DFT results

Q: What does PBEsol ΔSCF on r²SCAN+rVV10 geometries give for a C atom (bonded to 2 C and N) of intact adsorbed aniline on amorphous InGaZnO$_{4}$ surface at a coverage of 6.9 OH per nm² (0.86 nm⁻² coverage) (remark: not checked against measurements; one small patch, and a learned potential made the glass; the surface is metastable, as it has a lower form)?
A: The core-level C 1s binding-energy shift (relative to C bonded to N and 2 C in gaseous aniline) is -0.38 eV.

Q: What does HSE06 ΔSCF on r²SCAN+rVV10 geometries give for a Cl atom (in CH4Cl2HfN; bonded to Hf; one of 2 alike) of the adsorbed product of the step O-HfCl3* + MeNH2 → O-HfCl2(NHMe)* + HCl (earlier: HfCl4 binds at O-H and loses Cl as HCl) on α-cristobalite SiO2(101) with 4.9 single silanols per nm² (coverage 0.61 per nm²) (remark: its lab check passed, but had no case like this; the product may have lower forms)?
A: The core-level Cl 2p3/2 binding energy (from the vacuum level of the adsorbate-free surface, calibrated to one measured line) is 204.74 eV.